Compound  Case  Method  Remark  Result
the reaction Rh(acac)3* + H* → Rh(acac)2* + Hacac* on Al/Rh-terminated RhAl(110)  Hacac: acetylacetone (enol), acac: acetylacetonate  optB88-vdW//rev-vdW-DF2  this method puts whole depositions too far uphill  reaction energy (each species adsorbed separately) -1.58 eV
NiAl(110) with 1.1 F per nm² on its terrace  etch step *Ni + *F → NiF(g) (the Ni is an adatom, and takes F from the terrace), 0.92 nm² cell  RPBE//r2SCAN+rVV10  not checked against measurements; another form of the site takes a further ligand with no barrier  reaction energy (to the adsorbed products, before desorption) 0.21 eV; reaction energy (to the adsorbed product in its lowest form found) 0.01 eV
H loss from adsorbed MoO2(NH2)Cl2 to give MoO2(NH)Cl2* and H* on β-Mo2N(001) with Mo/N termination  -  rev-vdW-DF2  this method puts whole depositions too far uphill  reaction energy (each species adsorbed separately) 0.48 eV
*OH → *H + *O on Rh(111), O precoverage 11.9 atoms/nm²  in-plane cell area 1.01 nm²  optB88-vdW//rev-vdW-DF2  not checked against measurements  reaction energy (each species adsorbed separately) 0.66 eV
hydroxylated α-cristobalite SiO2(101) with 4.9 single silanols per nm²  reaction O-SiH(NMe2)2* → O-SiH2(NMe2)* + MeN=CH2 (β-hydride elimination; following O-H* + SiH(NMe2)3 → O-SiH(NMe2)2* + HNMe2; the grafted Si is bonded to one O of the surface), A = 1.63 nm² per surface cell  ωB97M-V//r2SCAN+rVV10  not checked against measurements  reaction energy (to the separated products) 2.25 eV; reaction energy (to the separated products, at the best site found) 2.08 eV; reaction energy (to the adsorbed products, before desorption) 1.63 eV; desorption energy of the gaseous product 0.61 eV
Si(001)-(2×1)-H surface  reaction SiHSiH3(g) + H* → SiH2(SiH3)* (insertion in a surface bond) at a surface Si atom, A = 2.36 nm² per surface cell  RPBE//r2SCAN+rVV10  not checked against measurements; a structure isn't fully relaxed  reaction energy (from the separated reactants to the product) -2.34 eV
Ge(111) surface covered with adsorbed hydrogen  reaction SiHSiH3(g) + H* → SiH2(SiH3)* (insertion in a surface bond) at a surface Ge atom, A = 1.25 nm² per surface cell  rev-vdW-DF2//r2SCAN+rVV10  not checked against measurements; a structure isn't fully relaxed  reaction energy (from the separated reactants to the product) -2.92 eV
amorphous Si3N4 with 4.3 NH2 and 4.3 NH per nm²  reaction Mo(C6H6)2 → Mo(C6H6)* + C6H6 at a full inhibitor layer of acetic acid (bound by AcOH + NH2* → C2H3O2* + NH3; 4.3 per nm²), 1.16 nm² cell  rev-vdW-DF2//r2SCAN+rVV10  not checked against measurements; a structure isn't fully relaxed; its edge-sharing tetrahedra may be unusually reactive; one patch of a glass that a learned potential made; the slab has a lower form  reaction energy (from the separated reactants to the separated products) 1.33 eV
SiCH3* + H* -> CH4* + Si* step on the Ru(0001) slab  -  rev-vdW-DF2  not checked against measurements  reaction energy (each species adsorbed separately) 0.81 eV
decomposition of adsorbed SiCl2OH to adsorbed SiClOH and adsorbed Cl on the silicon-terminated (10-11) face of hexagonal MoSi2  -  optB88-vdW//rev-vdW-DF2  not checked against measurements  reaction energy (each species adsorbed separately) -0.30 eV
a-Al2O3 (7.2 OH/nm²)  reaction O-[C4H12NSi]* + MoO2Cl2 → O-MoOCl2(O[C4H12NSi])* at a full inhibitor layer of bis(dimethylamino)dimethylsilane (bound by SiMe2(NMe2)2 + H* → SiC4H12N* + C2H7N; 1.8 per nm²), less one molecule per cell,, A = 1.11 nm² per cell  HSE06-D3(BJ)//r2SCAN+rVV10  not checked against measurements; one patch of a glass that a learned potential made; other bonds change too; the slab has a lower form  reaction energy (from the separated reactants to the adsorbed products) -1.12 eV
SiClF2(ads) → SiClF(ads) + F(ads) on Si-terminated Mo3Si(110)  -  rev-vdW-DF2  not checked against measurements  reaction energy (each species adsorbed separately) 0.41 eV
amorphous HfO2 with 6.7 OH per nm²  reaction O-H* + HfCp2Cl2 → O-Hf(C5H5)Cl2* + CpH (HfCp2Cl2 = dichlorobis(cyclopentadienyl)hafnium) at a full inhibitor layer of butanethiol (bound by BuSH + OH* → C4H9S* + H2O; 3.3 per nm²), 1.19 nm² cell  ωB97M-V//r2SCAN+rVV10  not checked against measurements; a surface atom is drawn up, over an unknown barrier; one patch of a glass that a learned potential made  reaction energy (from the separated reactants to the adsorbed products) 0.41 eV; reaction energy (from the separated reactants to the separated products) 0.66 eV
bare molybdenum(110)  reaction C4H9S* + H2O → BuSH + OH* at a full inhibitor layer of butanethiol (bound by BuSH → C4H9S* + ½ H2; 5.9 per nm²), A = 1.54 nm² per cell  r2SCAN+rVV10  this method missed its lab check on layers' densities and losses  reaction energy (from the separated reactants to the adsorbed products) 0.27 eV; reaction energy (from the separated reactants to the separated products) 1.65 eV; desorption energy of the gaseous product 1.38 eV
the reaction CH3C* → CH2C* + H* on Al-terminated θ-CuAl2(001)  -  rev-vdW-DF2  not checked against measurements  reaction energy (each species adsorbed separately) 0.71 eV
Hf(NH)Cl4(ads) → HfCl4(ads) + NH(ads) on mixed-terminated (Hf/N) HfN(100)  -  r2SCAN+rVV10//rev-vdW-DF2  this method puts whole depositions too far uphill; the program warned about an electronic state  reaction energy (each species adsorbed separately) 1.05 eV
organosilicate glass (SiCOH) with CH2 as a quarter of its bridges (modelled as Si32C16O48H32)  reaction Si-C + HCl → Si-Cl + H-C of one molecule with one Si-C bond, at one 1.87 Å bond picked for a low transition state, with the attacked Si bonded to 2 O and 2 C, and the leaving C to 2 H and 2 Si at angles of 108°, 108° and 120° to the bond  rev-vdW-DF2 on r2SCAN+rVV10 geometries  the same calculation in r2SCAN+rVV10 missed its lab check on reaction energies; the glass is a bond-switching model  reaction energy (from the free gas and the empty glass, negative if favourable) -0.07 eV
bare copper(111)  reaction Ru(EtCp)(dmpd) → C14H19Ru* + H* (by C-H scission; Ru(EtCp)(dmpd) = (2,4-dimethylpentadienyl)(ethylcyclopentadienyl)ruthenium), A = 0.88 nm² per cell  rev-vdW-DF2//r2SCAN+rVV10  not checked against measurements  reaction energy (from the separated reactants to the adsorbed products) -0.49 eV
dissociation of adsorbed CH3NH2 into adsorbed CH2NH2 and H on Ni/Si-terminated NiSi(010) (b < a < c setting)  -  r2SCAN+rVV10//rev-vdW-DF2  not checked against measurements  reaction energy (each species adsorbed separately) -0.59 eV
Nb(110) with a terrace F coverage of 7.3 nm⁻²  etch step *NbF2 + *F → NbF3(g) (the Nb is an adatom, and takes F from the terrace), surface area of 1.23 nm² per cell  r2SCAN+rVV10  not checked against measurements; a structure isn't fully relaxed  reaction energy (to the adsorbed product in its lowest form found) 0.42 eV
biaxially strained (+1.5%) clean Si(001)-(2×1)  reaction Ge (second layer) + Si (top layer) → Ge (top layer) + Si (second layer) (direct exchange between the top two layers; the two bonded atoms swap places directly, with no adatom or vacancy to help), A = 2.44 nm² per surface cell  HSE06-D3(BJ)//r2SCAN+rVV10  not checked against measurements; a bare dimer is flat rather than buckled in some state; on this stretched face a flat dimer may be lower  reaction energy -0.29 eV
reaction Ir(CH2CHCHCH2)(Cp)* + O* → Ir(CH2CHCHCH2)* + cyclo[CH(O)CHCHCHCH]* on Ir(211)  -  optB88-vdW//rev-vdW-DF2  this method puts whole depositions too far uphill  reaction energy (each species adsorbed separately) -0.97 eV
decomposition of surface-bound Ta(CH3) to Ta* and CH3* on Si-terminated TaSi2 (10-12)  -  optB88-vdW//rev-vdW-DF2  this method puts whole depositions too far uphill  reaction energy (each species adsorbed separately) 0.48 eV
elementary step *Si2H6 + *F → *SiH3SiH2 + *HF on the Si-terminated (011) surface of IrSi (b < a < c setting)  -  rev-vdW-DF2  not checked against measurements; an adsorbate has partly split  reaction energy (each species adsorbed separately) -0.39 eV